First-principles data

Crystal  Case  Functional  Remark  Result
aqueous cleavage of the Ti-N bond of Ti(OOH)(OH)2-NHTi(OH)3 (a cluster model of titanium nitride in peroxide) by water  hydrolysis in pure water, 3 additional explicit water molecules  B3LYP-D4/C-PCM  this method missed its lab check; the metal has fewer neighbors than in many solids, so may react far more easily than its film; the metal may hold too few waters; ωB97M-V's barriers on metals are below measured ones; forms with a further bridge, which can be much lower, were left out  Gibbs free energy increase at 25 °C between the two points that define the ωB97M-V barrier 17.9 kJ mol⁻¹
interstitial C in a bcc Mo Σ27 (1 4̄ 1)/(1̄1 4̄ 5) asymmetric GB with 35.4° misorientation  MLIP stability rank 28/67 (rank 1 most stable), solute coverage 0.79 atoms/nm²  DFT-r2SCAN  not checked against measurements  ΔE_seg (reference: solute at its most stable site in bulk Mo, negative = favourable) -1.09 eV